Calculated properties

formula	system	theory	remark	adsorption energy (negative if bound) [eV]
AlEt3 adsorbed on α-cristobalite SiO2(101) with 4.9 Si-CH3 per nm²	coverage 0.61 per nm², intact	ωB97M-V//r²SCAN+rVV10	not checked against measurements; counts from the monomer, though the vapour can be largely dimers	-0.66